Formula  Symmetry  System  Method  Remark  Result
α-cristobalite SiO2(101) surface with 4.9 single silanol groups/nm²  -  reaction O-Al(iBu)2* + H2O → O-Al(iBu)(OH)* + isobutane (co-reactant's ligand exchange; following O-H* + Al(iBu)3 → O-Al(iBu)2* + isobutane; the grafted Al is bonded to one O and one OH of the surface), 1.63 nm² cell  HSE06-D3(BJ)//r2SCAN+rVV10  not checked against measurements; includes a rearrangement of the surface  energy of adsorption of the unreacted species (exothermic taken as negative) -0.93 eV
gas-phase ion-pair formation e⁻ + Ni(OH)(dmap) → Ni(dmap)⁺ + OH⁻ + e⁻  -  dmap: 1-dimethylamino-2-propoxo  r2SCAN-D4//ωB97X-D3(BJ)  not checked against measurements  0 K thermochemical threshold energy 8.88 eV
hydroxylated m-ZrO2 (001) surface, bridging OH density 7.5 nm⁻², following replacement of 3.7 OH nm⁻² by Cl  -  1.07 nm² cell  r2SCAN+rVV10  from a provisional projection  ⟨ICOHP⟩ of Cl–Zr bonds, added Cl bound to 2 Zr -2.75 eV; ICOBI_avg (Cl–Zr) for added Cl with 2 Cl–Zr bonds 0.45
tetragonal STO  I4/mcm  Ti monovacancy (V_Ti), net spin 0 μB at charge 0 and 1 μB at charge -1, in a metastable form at charge 0  HISS  a lower electronic state was found; one charge is never the lowest (negative U); depends on the cell's size; the host itself traps this carrier about as well; may include a distortion of the host itself; this method missed its lab check  ε(0/-1) − Ev 0.27 eV; Ec − ε(0/-1) 3.79 eV
adsorbate-free W2N(001) (tetragonal, β-Mo2N prototype)  -  ordered monolayer of the thiol C10H5F17S (R-SH → RS* + ½ H2, R = 1H,1H,2H,2H-perfluorodecyl), 2.18 molecules per nm², 2 per cell  rev-vdW-DF2  -  number of gauche dihedrals in the tail chains 1 per cell; average number of bonds anchoring the adsorbate to the surface 3 per molecule; average adsorbate–substrate bond length d(S–W) 2.65 angstrom
CF2CCHC(CF2)OH* → CF2CCHC(CF2)O* + H* on Al/Cu-terminated θ-CuAl2(101)  -  -  harmonic transition-state theory on optB88-vdW//rev-vdW-DF2  the same calculation in rev-vdW-DF2 missed its lab check on barriers  log10(k1/s⁻¹), forward step, T = 200 °C 8.8; log10(k1/s⁻¹), forward step, T = 300 °C 9.6; log10(k1/s⁻¹), forward step, T = 400 °C 10.1; log10(k_rev/s⁻¹) at 300 °C, per site at unit coverages 0.1; log10 of the reactive sticking coefficient at 300 °C 0.0
monoclinic HfO2(001) hydroxylated to 7.6 bridged OH groups/nm²  -  P atom (bonded to 3 H, and to Hf of the surface) of intact adsorbed PH3, coverage 0.95 per nm²  PBEsol ΔSCF on r2SCAN+rVV10 geometries  its lab check passed, but had no case like this  P 2p3/2 BE (vs. E_vac of the adsorbate-free surface, one-point calibration to experiment) 136.49 eV
α-Al2O3  R-3c  Tc on Al's site, charge +1, spin 3/2, about C3 symmetry, nucleus: Al with 6 O at 1.85 to 1.97 Å, 3.3 Å from the atom with the most spin, mean of 3 alike  PBEsol on HSE06 geometries  -  ²⁷Al nuclear quadrupole coupling constant (NQCC) 1.45 MHz; net unpaired spin inside the atomic Voronoi polyhedron 0.006 electrons
wurtzite Zn0.67Mg0.33O with La on 4.17% of the cation sites and compensating vacancies on 2.08% of the cation sites  -  stress-free, one quasi-random Zn29Mg16La2O48 cell  LDA  not checked against measurements  electromechanical coupling factor kt² 15.2 %
tantalum mononitride  Fm-3m  free-standing (111) nanofilm (thickness 1.14 nm), 9 atomic layers, both faces Ta-terminated, 300 K, current along [10-1]  r²SCAN  not checked against measurements  ballistic Landauer conductance per width 14.4 G₀/nm; specific ballistic conductance Gb/A 0.976 ×10¹⁵ S/m²; ballistic conductance per unit area relative to bulk 0.593; CRTA conductivity divided by the bulk value at identical τ 0.356
amorphous In-Ga oxide (In:Ga = 2:1)  -  O atom (bonded to 3 In and 1 Ga; 3.19 Å from the defect) at interstitial H (charge +1; as a hydroxyl; nearest metals In at 2.5 Å, In at 2.6 Å, In at 2.7 Å, In at 2.7 Å and Ga at 3.2 Å)  r²SCAN  such values missed their lab check; a learned potential made the glass  ¹⁷O QCC (C_Q) 3.89 MHz; electric field gradient asymmetry parameter 0.24
short-circuited IrO2(100)/Hf0.5Zr0.5O2(001)/IrO2(100) capacitor with a polar Pca2_1 film and O-terminated electrodes  -  8 cation planes thick, ordered alloy, rutile IrO2 strained to fit the film, abrupt single-domain model, polarization counted from cubic fluorite, with 1/2 N added for each outermost cation at its top interface, polarized toward the top interface, at the interface that the polarization points away from  r2SCAN+rVV10  not checked against measurements; the film reconstructed here  distance along the interface normal from the film's last cations to the 1st electrode layer 1.77 angstrom; out-of-plane buckling of the electrode's atomic layer adjacent to the film 0.40 angstrom; net Bader charge on the half of the electrode adjacent to the interface -0.41 e/nm²; mean Bader charge q_Bader of the film's outermost O -1.06 e; furthest extent of the film's oxygen beyond its last cation layer towards the electrode 1.56 angstrom
amorphous In-Ga-Zn oxide (In:Ga:Zn = 3:2:1)  -  O atom (bonded to 1 In, 1 Ga and 1 Zn at 1.91 to 2.22 Å), defect-free, quenched sample 6  r2SCAN with semicore states  such values missed their lab check; a learned potential made the glass  ¹⁷O QCC (C_Q) 3.99 MHz
amorphous Y2O3 with one added Ni atom  -  charge +1, Fermi level at mid-gap, mean over cells' lowest sites  HSE06 on r2SCAN geometries  not checked against measurements; a learned potential made the glass; the glass settled further in some cells  solution energy with a gas-phase Ni atom as reference -3.26 eV
c-indium(III) oxide  -  H-O pair (H_i–O_i), net spin 0 μB at charge +1 and 1 μB at charge 0, in a metastable form at charge +1  HISS  a lower electronic state was found; one charge is never the lowest (negative U); one vibration describes it poorly; the host also self-traps holes; such barriers missed their lab check, and real ones can be far lower  classical barrier for hole capture at charge state 0 (configuration-coordinate diagram) 0.41 eV
Si-Si bond of the SiGe cluster model Si(OH)3-Si(SiH3)2GeH3 undergoing oxidation by HO2⁻ in aqueous solution  -  3 further explicit waters, etchant at 1 mol/L, multistep oxidation  PBE0-D3(BJ)/SMD//B3LYP-D4  this method missed its lab check  Gibbs free energy of activation ΔG‡ at 25 °C for the greatest climb from the reactants or any previously reached minimum 45.5 kJ mol⁻¹; lg(k/s⁻¹) per bond from Eyring theory at 25 °C and c(etchant) = 1 mol/L 4.8